gas-phase metathesis TaBr₅ + Al(N(CH₃)₂)3 → Ta(N(CH₃)₂)Br₄ + Al(N(CH₃)₂)2Br by transition-state theory with Eckart tunneling on r2SCAN-D4//ωB97X-D3(BJ) (remark: not checked against measurements; in ωB97M-V at 300 °C it's limited by collisions, so only an upper bound; overstated, as the saddle lies below the reactants) => log₁₀[k_∞(100 °C)/(cm³ molec⁻¹ s⁻¹)] -9.7, log₁₀[k_∞(200 °C)/(cm³ molec⁻¹ s⁻¹)] -9.7, log₁₀[k_∞(300 °C)/(cm³ molec⁻¹ s⁻¹)] -10.1, log₁₀[k_∞(400 °C)/(cm³ molec⁻¹ s⁻¹)] -10.9
abstraction Al(CH₃CH(CH₃)O)(CH₃)₂ + NH₂ → Al(CH₃CH(CH₂)O)(CH₃)₂ + NH₃ in the gas phase by transition-state theory with Eckart tunneling on ωB97M-V//ωB97X-D3(BJ) (remark: overstated, as the saddle lies below the reactants) => log₁₀[k_∞(100 °C)/(cm³ molec⁻¹ s⁻¹)] -9.3, log₁₀[k_∞(200 °C)/(cm³ molec⁻¹ s⁻¹)] -10.0, log₁₀[k_∞(300 °C)/(cm³ molec⁻¹ s⁻¹)] -10.7, log₁₀[k_∞(400 °C)/(cm³ molec⁻¹ s⁻¹)] -11.2
Al(CH₃CH(CH₃)O)(CH₃)₂(g) + HBr(g) → Al(CH₃CH(CH₃)O)(CH₃)Br(g) + CH₄(g) by transition-state theory with Eckart tunneling on CCSD(T)//ωB97X-D3(BJ) (remark: the same calculation in ωB97M-V missed its lab check on rates; its basis overbinds saddles with such heavy atoms, so the barrier is probably too low) => log₁₀[k_∞(100 °C)/(cm³ molec⁻¹ s⁻¹)] -15.8, log₁₀[k_∞(200 °C)/(cm³ molec⁻¹ s⁻¹)] -15.4, log₁₀[k_∞(300 °C)/(cm³ molec⁻¹ s⁻¹)] -15.0, log₁₀[k_∞(400 °C)/(cm³ molec⁻¹ s⁻¹)] -14.8
exchange reaction RuH₃(O)F(g) + SiH₄(g) → RuH₄(O)(g) + SiH₃F(g) by transition-state theory with Eckart tunneling on r2SCAN-D4//ωB97X-D3(BJ) (remark: not checked against measurements; a species has a lower, rearranged form) => log₁₀[k_∞(100 °C)/(cm³ molec⁻¹ s⁻¹)] -15.2, log₁₀[k_∞(200 °C)/(cm³ molec⁻¹ s⁻¹)] -14.8, log₁₀[k_∞(300 °C)/(cm³ molec⁻¹ s⁻¹)] -14.5, log₁₀[k_∞(400 °C)/(cm³ molec⁻¹ s⁻¹)] -14.2
gas-phase abstraction Rh(EtCp)(chd) + H → Rh(cyclo[CH2CHCHCHCHCH])(EtCp) + H2, chd: 1,3-cyclohexadiene by transition-state theory with Eckart tunneling on ωB97M-V//ωB97X-D3(BJ) (remark: not checked against measurements) => log₁₀[k_∞(100 °C)/(cm³ molec⁻¹ s⁻¹)] -12.7, log₁₀[k_∞(200 °C)/(cm³ molec⁻¹ s⁻¹)] -12.3, log₁₀[k_∞(300 °C)/(cm³ molec⁻¹ s⁻¹)] -12.0, log₁₀[k_∞(400 °C)/(cm³ molec⁻¹ s⁻¹)] -11.8
gas-phase insertion MoHCp(CO)3 + SiH2 → Mo(SiH3)Cp(CO)3 by transition-state theory with Eckart tunneling on ωB97M-V//ωB97X-D3(BJ) (remark: this method missed its lab check on rates; a lower saddle may exist; one step's saddle wasn't found in DFT; overstated, as the saddle lies below the reactants; may be far slower at low pressure) => log₁₀[k_∞(100 °C)/(cm³ molec⁻¹ s⁻¹)] -9.4, log₁₀[k_∞(200 °C)/(cm³ molec⁻¹ s⁻¹)] -9.4, log₁₀[k_∞(300 °C)/(cm³ molec⁻¹ s⁻¹)] -9.6, log₁₀[k_∞(400 °C)/(cm³ molec⁻¹ s⁻¹)] -10.1
the gas-phase silylation Rh(EtCp)(cod) + SiH4 → Rh(SiH3)(cod) + EtCpH, EtCpH: 1-ethylcyclopentadiene, cod: 1,5-cyclooctadiene by transition-state theory with Eckart tunneling on r2SCAN-D4//ωB97X-D3(BJ) (remark: not checked against measurements; part of the path wasn't followed, so the barrier may be higher; a lower saddle may exist) => log₁₀[k_∞(100 °C)/(cm³ molec⁻¹ s⁻¹)] -30.3, log₁₀[k_∞(200 °C)/(cm³ molec⁻¹ s⁻¹)] -26.4, log₁₀[k_∞(300 °C)/(cm³ molec⁻¹ s⁻¹)] -24.0, log₁₀[k_∞(400 °C)/(cm³ molec⁻¹ s⁻¹)] -22.3
the gas-phase protolysis SnCl4 + HBr → SnBrCl3 + HCl by transition-state theory with Eckart tunneling on CCSD(T)//ωB97X-D3(BJ) (remark: the same calculation in ωB97M-V missed its lab check on rates; its basis overbinds saddles with such heavy atoms, so the barrier is probably too low) => log₁₀[k_∞(100 °C)/(cm³ molec⁻¹ s⁻¹)] -23.6, log₁₀[k_∞(200 °C)/(cm³ molec⁻¹ s⁻¹)] -21.3, log₁₀[k_∞(300 °C)/(cm³ molec⁻¹ s⁻¹)] -19.8, log₁₀[k_∞(400 °C)/(cm³ molec⁻¹ s⁻¹)] -18.7